crystal & theory & segregation energy per defect [eV] & excess volume per unit area [Å] & grain boundary specific resistivity [fΩ m²] \\
\hline
Σ27(115) CSL boundary in copper with an interstitial S atom in void 1 & r2SCAN & -0.47 & 1.15 & 0.658 \\